{"formula": "Pt4CuAg", "sg": "I-4m2", "xc": "MACE-MPA-0 (machine-learned potential)", "ΔE_mix vs. Fd-3m Pt2Ag and Fd-3m Pt2Cu [meV per atom]": 4.629}
{"formula": "Pt8Cu3Ag", "sg": "P-4m2", "xc": "PBEsol", "remark": "doubtful: the cell and its end members may not have kept one structure", "ΔE_mix vs. Fd-3m Pt2Ag and Fd-3m Pt2Cu [meV per atom]": -0.081}